Q: What does DFT-r2SCAN give for the Y-Ti-Co compound YTi2Co3 in P4/mmm?
A: The density of states within about 0.2 eV of the Fermi level is 0.767 states/eV per atom.

Q: What does DFT-PBEsol give for the (010) surface of Rh3Zn2Al in Cmmm (12.6 Å film)?
A: The density of states within about 0.2 eV of the Fermi level is 0.464 states/eV per atom.

Task: estimate the DFT-HSE06 result for the (110) surface of ruthenium cobalt gallium germanide RuCoGaGe in F-43m (8.3 Å thick film).
Answer: density of states within about 0.2 eV of the Fermi level 0.338 states/eV per atom

Task: estimate the DFT-r2SCAN result for the (010) surface of magnesium platinum silicide MgPt2Si2 in C2/m (13.7 Å thick film).
Answer: density of states within about 0.2 eV of the Fermi level 0.307 states/eV per atom

Q: What does DFT-r2SCAN give for TaV2Mn3 in P4/mmm?
A: The density of states within about 0.2 eV of the Fermi level is 0.262 states/eV per atom.

Q: What does DFT-HSE06 give for a (100) film of Sr-Ca-Zn compound SrCa2Zn2 (thickness: approx. 9 Å, indexing: ordered cell)?
A: The density of states within about 0.2 eV of the Fermi level is 0.779 states/eV per atom.

Task: estimate the rMGGAC result for the (110) surface of ruthenium platinum phosphide RuPtP in F-43m (15.7 Å thick film) (remark: doubtful).
Answer: density of states within about 0.2 eV of the Fermi level 0.445 states/eV per atom

Task: estimate the DFT-PBEsol result for the (001) surface of Sc-W compound ScW in P4/nmm (15.0 Å thick film).
Answer: density of states within about 0.2 eV of the Fermi level 0.782 states/eV per atom

Task: estimate the DFT-HSE06 result for the (311) surface of Cu3Au-type MnPt3 (4.7 Å thick film).
Answer: density of states within about 0.2 eV of the Fermi level 0.443 states/eV per atom and spin polarisation near the Fermi level -4.57 %

Q: What does DFT-r2SCAN give for a (100) film of tantalum ruthenium rhodium germanide TaRuRhGe (approximately 8 Å thick, with Ir on the outermost Rh sites)?
A: The density of states within about 0.2 eV of the Fermi level is 0.538 states/eV per atom.

Q: What does DFT-r2SCAN give for the (100) surface of lanthanum iron silicide LaFeSi3 in I4mm (4.1 Å thick film)?
A: The density of states within about 0.2 eV of the Fermi level is 0.376 states/eV per atom, the spin polarisation near the Fermi level is -37.42 % and the largest spin moment on one atom is 2.707 μB.

Q: What does DFT-r2SCAN give for C2GaSbSc4 in P-6m2?
A: The density of states within about 0.2 eV of the Fermi level is 0.252 states/eV per atom.

Q: What does DFT-PBEsol give for the (010) surface of Zn-Sn compound ZnSn4 in Ccce (11.8 Å thick film) (remark: doubtful)?
A: The density of states within about 0.2 eV of the Fermi level is 0.408 states/eV per atom.

Q: What does DFT-r2SCAN give for Ba2PtAl2 in R-3m?
A: The density of states within about 0.2 eV of the Fermi level is 1.046 states/eV per atom.

Task: estimate the BLYP result for the (100) surface of Ca-Ru-Sn compound CaRuSn in P4/nmm (6.8 Å thick film).
Answer: density of states within about 0.2 eV of the Fermi level 0.751 states/eV per atom

Task: estimate the DFT-r2SCAN result for the Ba-Sr-Au compound BaSrAu4 in Immm.
Answer: density of states within about 0.2 eV of the Fermi level 0.292 states/eV per atom